LiSr3TaO6 (space group R-3c) | HSE06, with a core hole and no reference | mean O 1s binding energy with a core hole in HSE06: 526.21 eV
foordite (tin niobate) | HSE06, with a core hole and no reference | mean O 1s binding energy with a core hole in HSE06: 528.17 eV